First-principles data

Calculations on BaSrAgSbO6 (I-4) with r2SCAN meta-GGA (remark: doubtful: the cell and its end members may not have kept one structure) yield an energy of mixing from Ba2AgSbO6 and Sr2AgSbO6 in the I4/m structure of 5.252 meV/atom.